Simulation summary

Formula; Space group; System; observed; Method; Result
Ba2CaMoO6; I4/m; F substituting for O (6-fold site), 8.33% F; -; DFT (LDA); "a 5.852 Å; unit-cell edge length c 8.286 Å; mean nearest-neighbor distance dNN of the dopant site 2.161 Å; relative variation of the volume per atom 0.793 %"
AlGaIn₂As₄; R3m, rhombohedral; point defect Si(Ga), 1 in 4; -; DFT-PBEsol; "a 4.167 Å; unit-cell edge length c 40.75 Å; mean dopant–neighbour distance over the 4 closest atoms 2.450 Å; relative variation of the volume per atom 0.290 %"
GaTe; -; atomically thin sheet; -; DFT-PBEsol; "a 4.051 Å; geometric thickness (center to center of the outermost atoms) 4.987 Å"
CoFe₇; Im-3m, cubic; point defect Pt(Co), 1 in 4; -; DFT-PBE; "a 5.729 Å; mean dopant–neighbour distance over the 8 closest atoms 2.548 Å; relative variation of the volume per atom 2.184 %"
AgBS₂; I-42d, tetragonal; point defect Pb(Ag), 12.5% Pb; -; DFT-PBE; "a 5.610 Å; unit-cell edge length c 8.509 Å; mean dopant–neighbour distance over the 4 closest atoms 2.761 Å; relative variation of the volume per atom 2.217 %"
MnMg₃Te₄; P-4m2, tetragonal; point defect Cu(Mn), 1 in 4; -; DFT-PBE; "a 4.526 Å; unit-cell edge length c 12.96 Å; mean dopant–neighbour distance over the 4 closest atoms 2.649 Å; relative variation of the volume per atom -1.139 %"
MoWN₂; P3m1, trigonal; vanadium atom occupying a tungsten lattice site (site 2 of 3), 16.7% V; -; DFT-PBE; "a 2.951 Å; unit-cell edge length c 18.77 Å; mean dopant–neighbour distance over the 4 closest atoms 1.887 Å; relative variation of the volume per atom -0.662 %"
Zr₂HfCN₂; P-3m1, trigonal; point defect B(C), 1 in 4; -; DFT (r2SCAN); "a 3.272 Å; unit-cell edge length c 8.013 Å; mean dopant–neighbour distance over the 6 closest atoms 2.317 Å; relative variation of the volume per atom 1.022 %"
MgPbO₂; P4/nmm, tetragonal; -; -; DFT-PBE; "a 3.209 Å; unit-cell edge length c 11.94 Å; calculated density 7.118 g cm⁻³; mean NN distance 2.195 Å; shortest interatomic contact 2.047 Å"
CaF2-type Al₂Pt; -; point defect Sn(Al), 1 in 16; -; DFT-PBEsol; "a 5.931 Å; mean dopant–neighbour distance over the 4 closest atoms 2.633 Å; relative variation of the volume per atom 1.773 %"
Sn₂GeSiO₈; Cmm2, orthorhombic; point defect In(Sn) (site 2 of 2), 1 in 8; -; DFT-PBEsol; "a 6.397 Å; unit-cell parameter b 6.447 Å; unit-cell edge length c 6.037 Å; mean dopant–neighbour distance over the 6 closest atoms 2.114 Å; relative variation of the volume per atom 0.572 %"
pyrite-type PdAs₂; -; -; a = 5.983 Å (pyrite, powder, Debye-Scherrer X-ray diffraction); DFT (LDA); a 5.954 Å